Calculated properties

Crystal; Symmetry; Case; Functional; Result
Sr2Ga3Al5; P2; at 2 GPa; GGA-PBEsol; volume 20.7 Å³ per atom
SnSiO4; F-43m; -; r2SCAN+D3(BJ)-ATM; bulk modulus 118 GPa